DFT results

crystal	system	functional	remark	E_HOMO − E_HOMO(polar Pca2_1 film), anion-aligned [eV]	CBM position referenced to the CBM of the polar Pca21 film, using anion alignment [eV]
ZrO₂:Ti (12.5 cat%) in the monoclinic P21/c phase	clamped to the polar phase's (001) plane at +2% biaxial strain, in its own lowest orientation, one quasi-random Zr28Ti4O64 cell	HSE06 on r²SCAN+rVV10 geometries	not checked against measurements	0.11	-0.03